DFT results

HSE06 predicts that Ta at an interstitial site in GaAs (charge +2, spin 3/2, about Td symmetry, nucleus: Ta with 4 Ga at 2.67 to 2.68 Å and 6 As at 2.84 Å, part of the defect and with the most spin) has a Voronoi spin population of the atom of 1.843 electrons, a s-projected spin magnetization within the atom's PAW sphere of 0.247 electrons, an integrated p spin density inside the atomic PAW sphere of 0.001 electrons and an integrated d spin density inside the atomic PAW sphere of 1.486 electrons.
HSE06 gives Zr incorporated on the Hf sublattice next to W incorporated on the Hf sublattice in baddeleyite-type HfO2 (charge 0, spin 1, about C1 symmetry, nucleus: W with 7 O at 2.02 to 2.20 Å, part of the defect and with the most spin) a Voronoi spin population of the atom of 1.516 electrons, a s-projected spin magnetization within the atom's PAW sphere of 0.071 electrons, an integrated p spin density inside the atomic PAW sphere of 0.006 electrons, an integrated d spin density inside the atomic PAW sphere of 1.441 electrons and a f-orbital spin population in the atom's PAW sphere of 0.001 electrons.
r2SCAN on HSE06 geometries gives vanadium incorporated on the Ti sublattice in anatase (TiO2) (charge -1, spin 1, about C2v symmetry, nucleus: Ti with 6 O at 1.93 to 2.01 Å, 3.0 Å from the atom with the most spin, mean of 2 alike) a Voronoi spin population of the atom of 0.012 electrons.
DD-PBE0 on HSE06 geometries gives vanadium incorporated on the Si sublattice next to F incorporated on the C sublattice in 4H-SiC (4H polytype, charge +2, spin 1, on the hexagonal site of C and the quasi-cubic site of Si, about C1 symmetry, nucleus: Si with 4 C at 1.87 to 1.90 Å, 3.14 Å from the atom with the most spin, mean of 2 alike) a Voronoi spin population of the atom of 0.011 electrons.
r2SCAN on HSE06 geometries gives a Si vacancy next to S incorporated on the O sublattice in alpha-quartz SiO2 (charge +1, spin 1/2, about C1 symmetry, nucleus: O with 1 Si at 1.59 Å, 2.07 Å from the atom with the most spin) (remark: this charge is never the stable one) a Voronoi spin population of the atom of 0.279 electrons.
r2SCAN on HSE06 geometries gives Ni incorporated on the Zr sublattice in monoclinic ZrO2 (charge +1, spin 1/2, about C1 symmetry, nucleus: Zr with 7 O at 2.04 to 2.42 Å, 2.42 Å from the atom with the most spin) (remark: a lower, rearranged state exists) a Voronoi spin population of the atom of -0.010 electrons.
r2SCAN on HSE06 geometries gives Se on a lattice site in cubic diamond (C) (charge -1, spin 1/2, about Cs symmetry, nucleus: C with 3 C at 1.51 to 1.52 Å and 1 Se at 1.87 Å, 1.87 Å from the atom with the most spin, the lower in isotropic coupling's size of 2 such) (remark: this charge is never the stable one; probably depends on the cell's size) a Voronoi spin population of the atom of 0.074 electrons.
DD-PBE0 on HSE06 geometries predicts that Hf on Si's site next to Hf on Si's site in β-Si3N4 (P63/m) (charge -1, spin 1/2, about C1 symmetry, nucleus: Si with 4 N at 1.67 to 1.77 Å, 3.07 Å from the atom with the most spin) has a Voronoi spin population of the atom of 0.009 electrons.
PBEsol on HSE06 geometries gives Co incorporated on the Hf sublattice in hafnon (HfSiO4) (charge 0, spin 5/2, about Cs symmetry, nucleus: Hf with 8 O at 2.08 to 2.28 Å, 3.84 Å from the atom with the most spin) a Voronoi spin population of the atom of -0.004 electrons.
HSE06 predicts that W incorporated on the Hf sublattice next to La incorporated on the Hf sublattice in ordered Hf0.5Zr0.5O2 (Pc) (polar orthorhombic phase, Hf and Zr in alternate (001) planes, charge -1, spin 1, about C1 symmetry, nucleus: Hf with 7 O at 2.04 to 2.24 Å, 3.46 Å from the atom with the most spin) has a Voronoi spin population of the atom of 0.003 electrons and an integrated d spin density inside the atomic PAW sphere of 0.002 electrons.
HSE06 gives Si on Y's site next to Si on Y's site in cubic Y2O3 (Ia-3) (charge +1, spin 1/2, on the Y site with 6 O at a mean 2.28 Å and the Y site with 6 O at a mean 2.28 Å, about C1 symmetry, nucleus: Si with 4 O at 1.65 to 1.70 Å, part of the defect, 3.63 Å from the atom with the most spin) (remark: this charge is never the stable one) a Voronoi spin population of the atom of 0.001 electrons.
PBEsol on HSE06 geometries gives an In-on-P antisite in InP (charge +2, spin 1, about C3v symmetry, nucleus: P with 4 In at 2.55 to 2.56 Å, 8.15 Å from the atom with the most spin, mean of 3 alike) (remark: the ground state is unsure) a Voronoi spin population of the atom of 0.014 electrons.
PBEsol on HSE06 geometries predicts that Ti incorporated on the In sublattice next to C incorporated on the O sublattice in bixbyite In2O3 (charge +2, spin 1/2, on the In site with 6 O at a mean 2.19 Å, about C1 symmetry, nucleus: Ti with 5 O at 1.97 to 2.07 Å and 1 C at 1.99 Å, part of the defect, 1.99 Å from the atom with the most spin) has a Voronoi spin population of the atom of 0.049 electrons.
DD-PBE0 on HSE06 geometries predicts that Rh incorporated on the Mg sublattice in MgO (charge -1, spin 1, about Oh symmetry, nucleus: Rh with 6 O at 2.28 Å, part of the defect and with the most spin) has a Voronoi spin population of the atom of 1.668 electrons.
PBEsol on HSE06 geometries predicts that Sb incorporated on the La sublattice in A-La2O3 (charge -1, spin 1/2, about Cs symmetry, nucleus: La with 7 O at 2.33 to 2.79 Å, 3.93 Å from the atom with the most spin) (remark: this charge is never the stable one) has a Voronoi spin population of the atom of 0.005 electrons.
DD-PBE0 on HSE06 geometries predicts that Bi on Si's site in diamond cubic Si (Fd-3m) (charge 0, spin 1/2, about Td symmetry, nucleus: Si with 4 Si at 2.36 Å, 6.8 Å from the atom with the most spin, mean of 4 alike) (remark: the cell is far too small for this state) has a Voronoi spin population of the atom of 0.002 electrons.
PBEsol on HSE06 geometries gives Pd incorporated on the Sn sublattice in rutile SnO2 (P4_2/mnm) (charge +1, spin 1/2, about C2v symmetry, nucleus: Sn with 6 O at 2.06 to 2.13 Å, 4.84 Å from the atom with the most spin) a Voronoi spin population of the atom of 0.000 electrons.
DD-PBE0 on HSE06 geometries predicts that a N vacancy next to Mn incorporated on the Ga sublattice in GaN (charge -1, spin 2, about C1 symmetry, nucleus: Mn with 3 N at 2.10 to 2.14 Å, part of the defect and with the most spin) (remark: may be spin-contaminated) has a Voronoi spin population of the atom of 4.207 electrons.
HSE06 gives Mg on Ga's site next to interstitial Ga in beta-Ga2O3 (C2/m) (charge +1, spin 1/2, on the Ga site with 6 O at a mean 2.00 Å, about C1 symmetry, nucleus: Mg with 6 O at 2.01 to 2.17 Å, part of the defect, 3.22 Å from the atom with the most spin) (remark: this charge is never the stable one) a Voronoi spin population of the atom of 0.000 electrons.
DD-PBE0 on HSE06 geometries predicts that Cr incorporated on the Al sublattice in sapphire (Al2O3) (charge -2, spin 5/2, about C3 symmetry, nucleus: Cr with 3 O at 2.01 Å, part of the defect and with the most spin) has a Voronoi spin population of the atom of 4.393 electrons.
PBEsol on HSE06 geometries predicts that Si incorporated on the Ga sublattice next to O incorporated on the P sublattice in GaP (charge -1, spin 1/2, about C1 symmetry, nucleus: P with 4 Ga at 2.35 to 2.57 Å, 2.57 Å from the atom with the most spin) (remark: this charge is never the stable one) has a Voronoi spin population of the atom of 0.035 electrons.
PBEsol on HSE06 geometries predicts that Ti incorporated on the Al sublattice next to Ga incorporated on the Al sublattice in AlN (charge 0, spin 1/2, about C1 symmetry, nucleus: Ti with 4 N at 1.96 to 2.05 Å, part of the defect and with the most spin) has a Voronoi spin population of the atom of 0.788 electrons.
HSE06 predicts that Y on Si's site in zinc-blende SiGe (F-43m) (an ordered alloy, charge 0, spin 1/2, about Cs symmetry, nucleus: Si with 4 Ge at 2.37 to 2.42 Å, 2.37 Å from the atom with the most spin, mean of 2 alike) (remark: sensitive to the k-mesh) has a Voronoi spin population of the atom of 0.018 electrons, a s-projected spin magnetization within the atom's PAW sphere of 0.002 electrons and an integrated d spin density inside the atomic PAW sphere of 0.003 electrons.